Simulation summary

Compound & Space group & Theory & Result \\
\hline
D022 hafnium trialuminide & I4/mmm & r2SCAN & DOS at E_F 0.29 per eV per atom \\
GaAuCa & Imm2 & r2SCAN & average Ca Bader charge 1.42 e; average Au Bader charge -1.25 e; average Ga Bader charge -0.17 e \\
SnGa2Ag3 & Cmcm & r2SCAN & Re(ε) at 633 nm -24; imaginary part of the dielectric constant at a wavelength of 633 nm 21 \\
Ag5Cu2 & I4/mmm & r2SCAN & shortest Cu–Ag distance 2.69 Å; closest Ag–Ag contact distance 2.85 Å \\
ScYAsSe & R3m & r2SCAN & shortest Sc–As distance 2.67 Å; shortest Y–As distance 2.84 Å; shortest Sc–Se distance 2.86 Å \\
Rh2CsAs2 & I4/mmm & r2SCAN & elastic constant C11 117 GPa; elastic constant C12 48.9 GPa; elastic constant C13 26.8 GPa; elastic constant C33 62.3 GPa; elastic constant C44 26.2 GPa; elastic constant C66 70.5 GPa \\
AgPO4 & C2/c & r2SCAN & elastic constant C44 18.4 GPa; elastic constant C55 54.8 GPa; elastic constant C66 29.2 GPa; elastic constant C15 -25.2 GPa; elastic constant C25 14.3 GPa; elastic constant C35 -21.2 GPa \\
Pt3La2P & Fmmm & r2SCAN & shortest Pt–P distance 2.36 Å; shortest La–Pt distance 3.17 Å \\